Computed values

cubic PbPt7 (Fm-3m), fixed Pt7Ge cell
functional: DFT (PBEsol)
polycrystalline Poisson's ratio ν (Hill average): 0.398
longitudinal sound speed in the polycrystalline material: 4.381 km s⁻¹
transverse sound velocity v_t of the polycrystalline aggregate: 1.803 km s⁻¹
Θ_D (elastic): 246.1 K

tetragonal FeGaPt2 (P4/mmm)
functional: DFT-LDA
polycrystalline Poisson's ratio ν (Hill average): 0.348
longitudinal sound speed in the polycrystalline material: 4.677 km s⁻¹
transverse sound velocity v_t of the polycrystalline aggregate: 2.259 km s⁻¹
Θ_D (elastic): 316.5 K

monoclinic FeNiPdV (P2/m)
functional: DFT (PBEsol)
polycrystalline Poisson's ratio ν (Hill average): 0.294
longitudinal sound speed in the polycrystalline material: 6.033 km s⁻¹
transverse sound velocity v_t of the polycrystalline aggregate: 3.260 km s⁻¹
Θ_D (elastic): 469.7 K

cubic double perovskite AlNbO6Sr2
functional: hybrid DFT (HSE06)
polycrystalline Poisson's ratio ν (Hill average): 0.241
longitudinal sound speed in the polycrystalline material: 7.847 km s⁻¹
transverse sound velocity v_t of the polycrystalline aggregate: 4.583 km s⁻¹
Θ_D (elastic): 665.9 K

cubic Cl6GaY (Fm-3m)
functional: DFT (PBEsol)
polycrystalline Poisson's ratio ν (Hill average): 0.300
longitudinal sound speed in the polycrystalline material: 5.330 km s⁻¹
transverse sound velocity v_t of the polycrystalline aggregate: 2.848 km s⁻¹
Θ_D (elastic): 303.5 K

cubic ReSTe (F-43m)
functional: hybrid DFT (HSE06)
polycrystalline Poisson's ratio ν (Hill average): 0.240
longitudinal sound speed in the polycrystalline material: 4.130 km s⁻¹
transverse sound velocity v_t of the polycrystalline aggregate: 2.414 km s⁻¹
Θ_D (elastic): 287.6 K

cubic B6La (Pm-3m)
functional: DFT (r2SCAN)
polycrystalline Poisson's ratio ν (Hill average): 0.194
longitudinal sound speed in the polycrystalline material: 8.789 km s⁻¹
transverse sound velocity v_t of the polycrystalline aggregate: 5.417 km s⁻¹
Θ_D (elastic): 819.6 K
experiment: Poisson's ratio = 0.2, Debye temperature = 396 K

cubic AgAu4La (F-43m)
functional: DFT (PBEsol)
polycrystalline Poisson's ratio ν (Hill average): 0.383
longitudinal sound speed in the polycrystalline material: 3.435 km s⁻¹
transverse sound velocity v_t of the polycrystalline aggregate: 1.494 km s⁻¹
Θ_D (elastic): 185.7 K